Task: estimate the r²SCAN result for SrMgRhZn (R3m).
Answer: reflectance at 450 nm 59 %, reflectance at 550 nm 57 %, reflectance at 633 nm 57 % and reflectance at 650 nm 57 %